Simulation summary

| formula | symmetry | functional | result | measured |
|---|---|---|---|---|
| Mg2RuH4 | Cmcm | r2SCAN+rVV10 | formation energy per atom -0.39 eV atom⁻¹ | - |
| FeAl(PO4)2 | C2 | r2SCAN+U | formation energy per atom -2.56 eV atom⁻¹ | - |
| TaV2C2P | P6_3/mmc, No. 194 | DFT-r2SCAN | maximum local magnetic moment 0.34 μ_B; volume magnetization μ_0M 0.00 T; magnitude of the spin polarization at the Fermi level 0.0 %; magnetic energy difference ΔE = E_other − E_FM (lowest-energy other order) 0.0 meV per magnetic atom | - |
| NbMoB4 | P6/mmm | DFT-PBE | theoretical density 7.11 g/cc; formation energy ΔE_cp relative to the most competing phases 81 meV atom⁻¹; atomization energy per atom 6.89 eV atom⁻¹; density of states at the Fermi level 0.42 per eV per atom | - |
| Co11VO16 | R-3m, No. 166 | r2SCAN+U | compression modulus 205 GPa | - |
| tetragonal zircon BiVO4 | I41/amd | r2SCAN+rVV10 | computed VBM–CBM gap 2.80 eV | - |
| aluminum orthophosphate | P6_3, No. 173 | DFT-r2SCAN | theoretical density 1.76 g/cc; formation energy ΔE_cp relative to the most competing phases 18 meV atom⁻¹; atomization energy per atom 5.90 eV atom⁻¹ | AlPO4 (berlinite, P3121): density = 2.618 g/cm³ (calculated from X-ray cell) |
| HfTa2O7 | C2/c, No. 15 | DFT-PBE | formation energy per atom -3.01 eV atom⁻¹ | - |
| CsRbCuP | P21/m | DFT-r2SCAN | magnetization M 0.00 μ_B/atom | - |
| CaYMnGe2 | Cmcm, No. 63 | DFT-r2SCAN | formation energy per atom -0.72 eV atom⁻¹ | - |
| barium zinc fluoride | Cmc2_1, No. 36 | DFT-r2SCAN | computed VBM–CBM gap 5.44 eV | - |
| CsPS3 | C222_1, No. 20 | r2SCAN+rVV10 | theoretical density 3.03 g/cc; atomization energy per atom 3.54 eV atom⁻¹ | - |
| D019 VCo3 | - | DFT-PBE | computed VBM–CBM gap 0.00 eV | - |
| YbB6 | Pm-3m | DFT-PBE | computed VBM–CBM gap 0.00 eV | band gap = 0.3 eV (approximate, B 2p to Yb 5d) |
| VO2 | Cmcm | r2SCAN+U | computed smallest direct gap 0.63 eV | - |
| K2LiCrF6 | Fm-3m | r2SCAN+U | formation energy per atom -3.18 eV atom⁻¹ | - |